Calculated properties

| Compound | Symmetry | Case | Theory | Remark | Result | measured |
|---|---|---|---|---|---|---|
| monoclinic BiVO2(SeO3)2 | P21/c | - | HSE06 | it relaxed far from the starting structure | unit cell dimension a 6.998 angstrom; lattice constant b 7.189 angstrom; cell parameter along the c axis 27.727 angstrom; unit cell parameter beta 88.71 ° | - |
| cubic Nb3Au | Pm-3n | - | vdW-DF2 | - | longitudinal sound speed cl 4.56 km/s; transverse sound velocity 2.06 km/s; Debye temperature 247 K | Debye temperature 280 K (A15, calorimetric) |
| 2H-stannic sulfide | - | after r2SCAN+rVV10 structural relaxation | CAM-B3LYP | - | calculated minimum vertical gap between the valence and conduction bands 5.35 eV | smallest direct gap 2.88 eV (CdI2 type (C6), direct transition, optical absorption) |
| hexagonal Mn2Mo3O8 | P63mc | - | revPBE | - | magnetic moment 0.00 μ_B/atom | - |
| calcite (calcium carbonate) | - | - | HSEsol | of the electrons alone, at long wavelengths | refractive index 1.60; linear birefringence 0.162 | refractive index 1.6 (calcite, approximate), size of the birefringence 0.172 (chalk pigment) |
| rutile NiF2 | P42/mnm | - | r2SCAN+D4 | - | site-resolved spin magnetic moment of Ni 1.70 Bohr magnetons | ordered moment 2 μB (tetragonal, for Ni, 23 K) |
| MgZn2-type GdRu2 | - | - | PBE+D3 | - | magnetic moment 2.27 μ_B/atom | saturation moment per atom 2.12 μB (C14) |
| tetragonal Na2Ti2As2O | I4/mmm | - | PBE+D3 | - | formation energy -1.27 eV per atom | - |